r²SCAN run on P42/nmc tetragonal HfO2, Y on 6.25% of cation sites, compensating O vacancies on 1.56% of O sites, εxx = εyy = 0% referred to the polar phase's (001) plane, this phase's own lowest-energy orientation, one SQS realization, Hf30Y2O63 (remark: the same calculation in r2SCAN+rVV10 missed its lab check; the tetragonal cell is distorted, and is tetragonal only on average) finished: energy relative to the polar Pca21 film = 45.4 meV per formula unit
HSE06 on r²SCAN+rVV10 geometries run on tetragonal (P42/nmc) Hf0.5Zr0.5O2 with Lu on 6.25% of the cation sites and compensating vacancies on 1.56% of the O sites, clamped to the polar phase's (001) plane at +2% biaxial strain, in its own lowest orientation, one quasi-random Hf15Zr15Lu2O63 cell (remark: the same calculation in r2SCAN+rVV10 missed its lab check; the tetragonal cell is distorted, and is tetragonal only on average) finished: energy relative to the polar Pca21 film = -40.5 meV per formula unit
r²SCAN+rVV10 run on polar orthorhombic (Pca21) HfO2 with La on 6.25% of the cation sites and compensating vacancies on 1.56% of the O sites, clamped to the polar phase's (001) plane at 0% biaxial strain, in its own lowest orientation, one quasi-random Hf30La2O63 cell (remark: not checked against measurements) finished: energy relative to the polar Pca21 film = 0.0 meV per formula unit
GGA-PBEsol run on monoclinic (P21/c) HfO2 with Sr on 6.25% of the cation sites and compensating vacancies on 3.12% of the O sites, clamped to the polar phase's (111) plane at +2% biaxial strain, in its own lowest orientation, one quasi-random Hf30Sr2O62 cell (remark: not checked against measurements; the polar phase is strongly distorted) finished: energy relative to the polar Pca21 film = 13.4 meV per formula unit
r²SCAN+rVV10 run on Be-doped antipolar orthorhombic Pbca Hf0.5Zr0.5O2 with 3.12% Be on the cation sites and 1.56% charge-compensating O vacancies on the O sites, εxx = εyy = +2% referred to the polar phase's (111) plane, this phase's own lowest-energy orientation, one SQS realization, Zr16Hf15BeO63 (remark: not checked against measurements) finished: energy relative to the polar Pca21 film = 11.2 meV per formula unit
HSE06 on r²SCAN+rVV10 geometries run on polar orthorhombic (Pca21) ZrO2 with Er on 6.25% of the cation sites and compensating vacancies on 1.56% of the O sites, εxx = εyy = -2% referred to the polar phase's (111) plane, this phase's own lowest-energy orientation, one SQS realization, Zr30Er2O63 (remark: not checked against measurements) finished: energy relative to the polar Pca21 film = -0.6 meV per formula unit
r²SCAN+rVV10 run on antipolar orthorhombic (Pbca) Hf0.5Zr0.5O2 with Er on 6.25% of the cation sites and compensating vacancies on 1.56% of the O sites, clamped to the polar phase's (001) plane at 0% biaxial strain, in its own lowest orientation, one quasi-random Hf15Zr15Er2O63 cell (remark: not checked against measurements) finished: energy relative to the polar Pca21 film = -11.4 meV per formula unit
DFT-LDA run on antipolar Pbca phase of Hf0.5Zr0.5O2 with 12.5% Ce substitution on the cation sublattice, εxx = εyy = +2% referred to the polar phase's (111) plane, this phase's own lowest-energy orientation, one SQS realization, Hf14Zr14Ce4O64 (remark: not checked against measurements) finished: energy relative to the polar Pca21 film = 2.0 meV per formula unit
DFT-LDA run on tetragonal (P42/nmc) HfO2 doped with 12.5 at.% Ti (cation basis), εxx = εyy = -2% referred to the polar phase's (111) plane, this phase's own lowest-energy orientation, one SQS realization, Hf28Ti4O64 (remark: the same calculation in r2SCAN+rVV10 missed its lab check; the tetragonal cell is distorted, and is tetragonal only on average) finished: energy relative to the polar Pca21 film = 11.0 meV per formula unit
GGA-PBEsol run on Ce-doped m-HfO2 (P21/c), 12.5 cat% Ce, εxx = εyy = -2% referred to the polar phase's (001) plane, this phase's own lowest-energy orientation, one SQS realization, Hf28Ce4O64 (remark: not checked against measurements; the monoclinic phase is strongly distorted) finished: energy relative to the polar Pca21 film = -16.1 meV per formula unit
r²SCAN run on HfO2 (polar orthorhombic, No. 29) doped with Y and Ta on 6.25% and 6.25% of the cation sites respectively, εxx = εyy = -2% referred to the polar phase's (001) plane, this phase's own lowest-energy orientation, one SQS realization, Hf28Y2Ta2O64 (remark: not checked against measurements) finished: energy relative to the polar Pca21 film = -22.2 meV per formula unit
HSE06 on r²SCAN+rVV10 geometries run on polar orthorhombic (Pca21) ZrO2 with La on 6.25% of the cation sites and compensating vacancies on 1.56% of the O sites, εxx = εyy = 0% referred to the polar phase's (001) plane, this phase's own lowest-energy orientation, one SQS realization, Zr30La2O63 (remark: not checked against measurements) finished: energy relative to the polar Pca21 film = 0.0 meV per formula unit
GGA-PBEsol run on tetragonal (P42/nmc) Hf0.5Zr0.5O2, clamped to the polar phase's (011) plane at -1% biaxial strain, in its own lowest orientation, one quasi-random Hf16Zr16O64 cell (remark: the same calculation in r2SCAN+rVV10 missed its lab check) finished: energy relative to the polar Pca21 film = 47.2 meV per formula unit
DFT-LDA run on P42/nmc tetragonal ZrO2, In on 6.25% of cation sites, compensating O vacancies on 1.56% of O sites, εxx = εyy = -2% referred to the polar phase's (001) plane, this phase's own lowest-energy orientation, one SQS realization, Zr30In2O63 (remark: the same calculation in r2SCAN+rVV10 missed its lab check) finished: energy relative to the polar Pca21 film = -19.2 meV per formula unit
r²SCAN run on antipolar orthorhombic (Pbca) ZrO2 with Zn on 3.12% of the cation sites and compensating vacancies on 1.56% of the O sites, clamped to the polar phase's (001) plane at 0% biaxial strain, in its own lowest orientation, one quasi-random Zr31ZnO63 cell (remark: not checked against measurements) finished: energy relative to the polar Pca21 film = -3.7 meV per formula unit
HSE06 on r²SCAN+rVV10 geometries run on Ce-alloyed polar Pca2₁ ZrO2 with Ce on 12.5% of cation sites, εxx = εyy = +2% referred to the polar phase's (001) plane, this phase's own lowest-energy orientation, one SQS realization, Zr28Ce4O64 (remark: not checked against measurements) finished: energy relative to the polar Pca21 film = -13.1 meV per formula unit
HSE06 on r²SCAN+rVV10 geometries run on O-deficient t-ZrO2 (P42/nmc) with 1.56% of O sites vacant and uncompensated, sharing the in-plane lattice of the polar phase's (001) film at 0% biaxial strain, in the orientation where its own energy is lowest, Zr32O63 computational cell (remark: the same calculation in r2SCAN+rVV10 missed its lab check) finished: energy relative to the polar Pca21 film = 34.5 meV per formula unit
r²SCAN+rVV10 run on polar orthorhombic (Pca21) HfO2 with Ba on 6.25% of the cation sites and compensating vacancies on 3.12% of the O sites, εxx = εyy = -2% referred to the polar phase's (111) plane, this phase's own lowest-energy orientation, one SQS realization, Hf30Ba2O62 (remark: not checked against measurements) finished: energy relative to the polar Pca21 film = 0.0 meV per formula unit
r²SCAN+rVV10 run on tetragonal ZrO2 (P42/nmc), epitaxially strained to the (101) plane of the polar phase at -3% biaxial strain, in its own lowest-energy orientation (remark: this method missed its lab check) finished: energy relative to the polar Pca21 film = 19.8 meV per formula unit